First-principles data

Within DFT-PBEsol, the (100) surface of NaNO2 (space group Imm2) (7.1 Å film) is found to have an E_vac − E_VBM of 5.59 eV.